{"formula": "clean aluminum (111) surface", "case": "ordered monolayer of the sulfonic acid C4H10O3S (R-SO3H → RSO3* + ½ H2, R = butyl), 4.84 molecules per square nanometre, with 1 in the computational cell", "xc": "rev-vdW-DF2", "remark": "this kind of calculation missed its lab check; such tilts were far too large", "tilt of the tails from the surface normal [degrees]": 38}
{"formula": "cleavage of N(CH₃)₃* into CH₃N(CH₂)CH₃* and H* on Al/Cu-terminated η2-CuAl(001) (setting with b shortest and a longest)", "xc": "optB88-vdW//rev-vdW-DF2", "remark": "the same calculation in rev-vdW-DF2 missed its lab check", "activation barrier from the adsorbed reactant [eV]": 1.54, "energy of the transition state relative to the gas-phase reactant [eV]": 0.22}
{"formula": "non-crystalline In–Ga–Zn oxide with [In]:[Ga]:[Zn] = 2:1:1", "case": "In atom (bonded to 6 O; 3.78 Å from the defect) at an O vacancy with one H 2.6 Å away (charge -1; as H on metal; the missing O was bonded to 3 In; the metals nearest to the vacant site are In at 1.7 Å, In at 1.8 Å, In at 2.3 Å, In at 3.1 Å and Ga at 3.4 Å)", "xc": "r²SCAN", "remark": "not checked against measurements; a learned potential made the glass; it may ionize in a larger cell; metals trap two of the electrons, and in HSE06 such forms are almost never as stable as charge +1; without the cell's charged background, about 0.2 eV higher per unit of positive charge; with the core hole its sign may differ", "initial-state In 1s binding-energy shift (relative to its element's mean in the defect-free film) [eV]": 0.29, "initial-state In 1s binding-energy shift (relative to the same atom without the defect) [eV]": -0.09}
{"formula": "amorphous Ta₂O₅ with 4.7×10¹⁴ OH/cm²", "case": "reaction O-H* + O-Zr(NEtMe)3* → (O)2Zr(NEtMe)2* + HNEtMe (later ligand exchange; following O-H* + Zr(NEtMe)4 → O-Zr(NEtMe)3* + HNEtMe; the grafted Zr is bonded to one O and one OH of the surface), A = 1.27 nm² per surface cell", "xc": "r2SCAN+rVV10", "remark": "may be largely strain; one patch of a glass that a learned potential made", "zero-point correction to the reaction energy (to the separated products) [eV]": 0.04}
{"formula": "the reaction Mo(CO)5* → Mo(CO)4* + CO* on Mo/Si-terminated tetragonal MoSi2(110)", "xc": "harmonic transition-state theory on optB88-vdW//rev-vdW-DF2", "remark": "the same calculation in rev-vdW-DF2 missed its lab check on barriers; a pose with a barely broken bond is lower; the barrier may be far too high, as the path may not begin at the reactant's lowest pose; no saddle, as the path falls straight to the products", "log10 of the forward rate constant in s⁻¹ (200 °C)": 11.3, "log10 of the forward rate constant in s⁻¹ (300 °C)": 11.8, "log10 of the forward rate constant in s⁻¹ (400 °C)": 12.1}
{"formula": "hydroxylated (-111) surface of monoclinic HfO₂ with 2.3 terminal OH/nm² and 2.3 bridging OH/nm²", "case": "band of the Si-O stretch of O bonded to Hf and Si (one mode per cell) at the reacting site after the step O-H* + SiCl4 → O-SiCl3* + HCl, in-plane cell area of 1.3 nm²", "xc": "PBEsol", "remark": "not checked against measurements; the product may have lower forms", "infrared intensity (per cell, field normal to the surface) [km/mol]": 64}
{"formula": "bixbyite In2O3", "sg": "Ia-3", "case": "N on O's site next to interstitial H, net spin 1 μB at charge +3 and 0 μB at charge +2, in a metastable form at charge +3", "xc": "HISS", "remark": "it has rearranged away from the named sites; one charge is never the lowest (negative U); the pair isn't bound at some charges; such values missed their lab check", "vertical emission energy if radiative (electron capture at charge +3) [eV]": 0.93}
{"formula": "vacuum-separated ZrO₂ (-111) slab containing 6 cation layers and constructed from the monoclinic structure (space group P21/c)", "case": "2 H₂O per side, doping 2 Y_Zr and 1 V_O per 44 Å² cell, dopants in the cation layer under the surface one", "xc": "r2SCAN+rVV10", "remark": "not checked against measurements; sensitive to the arrangement of H", "change on doping in the vacuum-level step (face near the dopants minus far face) [eV]": -0.39}